{"compound": "orthorhombic Ca1 La1 Ni2 Si4", "space_group": "Amm2", "method": "DFT-PBEsol", "ΔEf [eV atom⁻¹]": -0.76}
{"compound": "trigonal Al6 Ir1 Rh1 W4", "space_group": "P3̄m1", "method": "MS2", "remark": "doubtful: it includes the strain energy of another functional's geometry", "ΔEf [eV atom⁻¹]": -0.30}
{"compound": "FeNi5", "space_group": "P-62m", "method": "SevenNet-0 (machine-learned potential)", "ΔEf [eV atom⁻¹]": -0.03}
{"compound": "tetragonal Fe1 Ga1 N1 V2", "space_group": "P4/mmm", "method": "DFT-PBEsol", "ΔEf [eV atom⁻¹]": -0.61}
{"compound": "tetragonal O2 Se1", "space_group": "P4₂/mnm", "method": "PBEsol+D3(BJ)", "remark": "doubtful: it includes the strain energy of another functional's geometry", "ΔEf [eV atom⁻¹]": -0.45, "lab value": "O2 Se1 (P42/mbc): formation enthalpy -230 kJ/mol (298 K)"}
{"compound": "orthorhombic B2 Co1 Fe1", "space_group": "Pmc2₁", "method": "AM05", "remark": "doubtful: it includes the strain energy of another functional's geometry", "ΔEf [eV atom⁻¹]": -0.48}
{"compound": "triclinic In1 Li2 S1 Sc1 Se3", "space_group": "P1", "method": "DFT-PBEsol", "ΔEf [eV atom⁻¹]": -1.14}
{"compound": "InSeS", "space_group": "C2/m", "method": "rVV10", "ΔEf [eV atom⁻¹]": -0.49}
{"compound": "tetragonal Na2 O4 Sb1 Tl1", "space_group": "I4̄2m", "method": "DFT-HSE06", "ΔEf [eV atom⁻¹]": -1.39}
{"compound": "rhombohedral La2 O6 Pb1 Ti1", "space_group": "R3", "method": "SevenNet-0 (machine-learned potential)", "ΔEf [eV atom⁻¹]": -2.87}
{"compound": "trigonal C2 Pb2 Ti1 Zr3", "space_group": "P3m1", "method": "SOGGA11", "ΔEf [eV atom⁻¹]": -0.90}
{"compound": "hexagonal C1 N2 Zn1", "space_group": "P6₃/mmc", "method": "DFT (LDA)", "remark": "doubtful: it includes the strain energy of another functional's geometry", "ΔEf [eV atom⁻¹]": -0.30}
{"compound": "CaGeS2", "space_group": "Fd-3m", "method": "vdW-DF3-opt2", "ΔEf [eV atom⁻¹]": -1.32}
{"compound": "tetragonal As2 Nb1 Si2 Ti1", "space_group": "P4mm", "method": "DFT-PBEsol", "ΔEf [eV atom⁻¹]": -0.71}
{"compound": "tetragonal Al1 Ta1 Ti2", "space_group": "P4/mmm", "method": "DFT-HSE06", "remark": "doubtful: it includes the strain energy of another functional's geometry", "ΔEf [eV atom⁻¹]": -0.23}
{"compound": "Nb6MoPd", "space_group": "I4/mmm", "method": "vdW-DF-cx", "remark": "doubtful: it includes the strain energy of another functional's geometry", "ΔEf [eV atom⁻¹]": -0.08}